First-principles data

formula, system, method, result
first-order saddle point along the gas-phase oxidative-addition pathway from Mo(CH2CHCHCH2)2 + NH3 to MoH(CH2CHCHCH2)2(NH2), on the S = 0 spin surface, ωB97X-D3(BJ), r(N–H) for the bond being broken 1.48 Å; Mayer bond order for the N-H bond being cleaved 0.37; bond-forming Mo···N distance 2.06 Å; Mayer bond index for the forming Mo-N bond 0.69; bond-forming Mo···H distance 1.70 Å; Mayer bond index for the forming Mo-H bond 0.51
reaction of Co(tmeda)Cl2 with NH2 in the gas phase to form Co(CH3N(CH3)CH2CHN(CH3)CH3)Cl2 + NH3, tmeda: tetramethylethylenediamine, ωB97X-D3(BJ), new N–H bond length in the second product 1.01 Å; Mayer bond order (MBO) of the newly formed N–H bond in the second product 1.00; q_Hirshfeld(N) in product 2 -0.33 e